First-principles data

When Pt2Li3 (I4/mmm) is calculated with PBEsol, the density of states within about 0.2 eV of the Fermi level is 0.399 states/eV per atom, the shear modulus (Hill average) is 25.91 GPa, the Young's modulus (Hill average) is 65.32 GPa, the elastic constant C11 is 175.4 GPa, the elastic constant C12 is 15.11 GPa and the elastic constant C13 is 38.09 GPa.
We ran PBEsol on ZrSi (Cmmm, orthorhombic) (with the lattice vectors of TiSi) and found that its density of states within about 0.2 eV of the Fermi level is 0.328 states/eV per atom, its mean Fermi velocity is 7.826 10⁵ m/s, its shear modulus (Hill average) is 106.6 GPa, its Young's modulus (Hill average) is 282.2 GPa, its Poisson's ratio (Hill average) is 0.324 and its longitudinal speed of sound in a polycrystal is 7.652 km/s.
We ran LDA on MgIr2Ga2 (P4/mbm, tetragonal) and found that its density of states within about 0.2 eV of the Fermi level is 0.243 states/eV per atom.
We ran HISS on Hf3ZnO (Cmcm, orthorhombic) and found that its density of states within about 0.2 eV of the Fermi level is 0.375 states/eV per atom.
When D019 Ti3Sn ((0001) biaxial strain, ε = +2%) is calculated with TASK (remark: doubtful: the average over energy may be far from the value at the Fermi level itself, and can even change the other way), the density of states within about 0.2 eV of the Fermi level is 0.981 states/eV per atom.
When NbRh4Al (F-43m, cubic) (with the lattice vectors of NbCo4Al) is calculated with LDA, the density of states within about 0.2 eV of the Fermi level is 0.661 states/eV per atom.
When MgPt4PdSb (P4/mmm, tetragonal) ((001) biaxial strain, ε = +1.5%) is calculated with HSEsol, the density of states within about 0.2 eV of the Fermi level is 0.281 states/eV per atom.
When Pd2Pt6Ga (Imm2, orthorhombic) is calculated with HSE06, the density of states within about 0.2 eV of the Fermi level is 0.783 states/eV per atom.